DFT-r2SCAN run on Sr2NiIrIn4 in Amm2 finished: field gradient Vzz (Ir) = 15.3 ×10²¹ V/m², field gradient's asymmetry (Ir) = 0.01
DFT-r2SCAN run on hcp Pt in P63/mmc finished: field gradient Vzz (Pt) = -4.92 ×10²¹ V/m², field gradient's asymmetry (Pt) = 0.00
DFT-r2SCAN run on La7Pt2Te2 in Imm2 finished: field gradient Vzz (Pt) = 27.5 ×10²¹ V/m², field gradient's asymmetry (Pt) = 0.43
r2SCAN+rVV10 run on As2AuF12 in P-1 finished: field gradient Vzz (Au) = -28.1 ×10²¹ V/m², field gradient's asymmetry (Au) = 0.16, quadrupole coupling size (Au) = 372 MHz, highest NQR line (Au) = 187 MHz
r2SCAN+rVV10 run on MgHgSe2 in R3m finished: field gradient Vzz (Hg) = -0.84 ×10²¹ V/m², field gradient's asymmetry (Hg) = 0.00
DFT-r2SCAN run on Mn6PtRu in P4/mmm finished: field gradient Vzz (Ru) = 0.44 ×10²¹ V/m², field gradient's asymmetry (Ru) = 0.45, quadrupole coupling size (Ru) = 4.91 MHz, highest NQR line (Ru) = 1.42 MHz, field gradient Vzz (Pt) = -7.16 ×10²¹ V/m², field gradient's asymmetry (Pt) = 0.40
r2SCAN+rVV10 run on CdCl6IrNa in P-31c finished: field gradient Vzz (Ir) = -0.16 ×10²¹ V/m², field gradient's asymmetry (Ir) = 0.00, quadrupole coupling size (Ir) = 3.15 MHz, highest NQR line (Ir) = 1.57 MHz
DFT-r2SCAN run on In5Ir2Sr in Immm finished: field gradient Vzz (Ir) = 9.69 ×10²¹ V/m², field gradient's asymmetry (Ir) = 0.88